Computed values

| compound | symmetry | system | functional | remark | result |
|---|---|---|---|---|---|
| Cs4MgCdSn2 | C2/m | C2/m order with 33% unlike pairs | PBEsol+D3(BJ) | doubtful: it includes the strain energy of another functional's geometry | energy relative to the C2/m order with 100% unlike pairs 1.491 meV/atom |
| Co2PdPtNi5 | P-1 | P-1 order with 100% unlike pairs | HSEsol | - | calculated band gap 0.00 eV |
| HfTe | P4/nmm | +2.4% biaxial strain in the (001) plane | LDA (VWN) | - | density of states within about 0.2 eV of the Fermi level 0.617 states/eV per atom; mean Fermi velocity 3.214 10⁵ m/s |
| hcp copper | P63/mmc, no. 194 | +4.5% biaxial strain in (0001), no Poisson relaxation | hybrid DFT (HSE06) | - | density of states within about 0.2 eV of the Fermi level 0.240 states/eV per atom; mean Fermi velocity 13.78 10⁵ m/s; energy relative to the unstrained cell 31.99 meV/atom; mean in-plane stress, positive in tension 10.26 GPa |
| tetragonal AgHfPd | I4mm, no. 107 | -0.5% [110] uniaxial strain | optPBE-vdW | - | volume 18.0 Å³ per atom |
| tetragonal AuInPd | I4mm, no. 107 | uniaxial strain ∥ [001]: -2.25%, transverse dimensions constant | DFT (r2SCAN) | - | mean distance to the nearest neighbour 2.822 Å; shortest distance from Au to its first shell of neighbours 2.841 Å; longest distance from Au to its first shell of neighbours 2.863 Å |
| rhombohedral AuF6Rb | R-3, no. 148 | - | vdW-DF-C09 | - | hole mass (harmonic mean over directions) 4.499 m_e |
| orthorhombic Ag3Ca4Ni | Pmm2, no. 25 | - | DFT-PBEsol | - | density 4.573 g/cm³; mean distance to the nearest neighbour 2.856 Å; lattice constant a 4.060 Å; lattice constant b 4.451 Å; lattice constant c 10.90 Å; mean distance from the Ag site to its 2 nearest neighbours 2.715 Å |